First-principles data

ωB97M-V/SMD//B3LYP-D4 predicts that acid hydrolysis of the Si–F bond in Si(OH)3-F by aqueous H3O⁺ (1 further explicit water, etchant at 1 mol/L, associative path) (remark: this method missed its lab check; with so few waters the separated reactants lie too high, so the etchant seems too reactive) has a reactant-complex free energy at 25 °C, referenced to the free reactants of 28.2 kJ mol⁻¹, a G_rel of the 1st TS (forming Si–O bond, 25 °C, zero at separated reactants) of 60.8 kJ mol⁻¹, a G(adduct intermediate) − G(separated reactants) at 25 °C of 57.4 kJ mol⁻¹, a ΔG_TS2 (Si-F breaking + H transfer, T = 25 °C, relative to the free reactants) of 110.9 kJ mol⁻¹ and a Gibbs energy ΔG of the post-reactive complex relative to the reactants at infinite separation (25 °C) of 72.2 kJ mol⁻¹. r²SCAN-D4/SMD//B3LYP-D4 gives oxidation of the Ge-H bond of GeH2(SiH3)-H (SiGe cluster model) by H2O2(aq) with NH3(aq) (one-step oxidation by 1 molar preassociated etchant with 3 added explicit waters) (remark: this method missed its lab check) a reactant-complex free energy at 25 °C, referenced to the free reactants of 27.8 kJ mol⁻¹, a ΔGTS relative to separated reactants, Ge-O formation, H-O formation, Ge-H scission, O-O scission and H transfer, 25 °C of 96.7 kJ mol⁻¹ and a Gibbs energy ΔG of the post-reactive complex relative to the reactants at infinite separation (25 °C) of -327.8 kJ mol⁻¹. r²SCAN-D4/SMD//B3LYP-D4 gives the aqueous cleavage of the Ge-Ge bond of GeH2(GeH3)-GeH3 (a cluster model of germanium) by F⁻ (4 further explicit waters, etchant at 1 mol/L, direct path with no adduct) (remark: this method missed its lab check) a reactant-complex free energy at 25 °C, referenced to the free reactants of 22.2 kJ mol⁻¹, a Gibbs energy of I1 relative to the free reactants, bond broken and a new group on the center, at 25 °C of 132.9 kJ mol⁻¹, a Gibbs free energy change at 25 °C from the separated reactants to the second intermediate, with the bond broken and a new group bonded to the central atom of 135.4 kJ mol⁻¹, a relative Gibbs energy of the third transition state (hydrogen transfer, 25 °C, separated reactants = 0) of 144.7 kJ mol⁻¹ and a Gibbs energy ΔG of the post-reactive complex relative to the reactants at infinite separation (25 °C) of 63.3 kJ mol⁻¹. PBE0-D3(BJ)/SMD//B3LYP-D4 gives the Si–Si cleavage step in silicon wet etching by aqueous OH⁻ with N(CH3)4⁺ (cluster model SiH2(OH)-SiH3) (explicit solvation by 3 extra waters, 1 molar etchant in preassociated form, associative channel) (remark: this method missed its lab check) a reactant-complex free energy at 25 °C, referenced to the free reactants of -25.1 kJ mol⁻¹, a G_rel of the 1st TS (forming Si–O bond, 25 °C, zero at separated reactants) of 33.6 kJ mol⁻¹, a G(first intermediate, adduct) − G(separated reactants) at 25 °C of 3.8 kJ mol⁻¹, a G_rel of the second TS (Si–Si bond rupture, 25 °C, zero at the isolated reactants) of 19.4 kJ mol⁻¹, a Gibbs free energy change at 25 °C from the separated reactants to the second intermediate, with the bond broken and a new group bonded to the central atom of -13.2 kJ mol⁻¹ and a relative Gibbs energy of the third transition state (hydrogen transfer, 25 °C, separated reactants = 0) of -16.8 kJ mol⁻¹.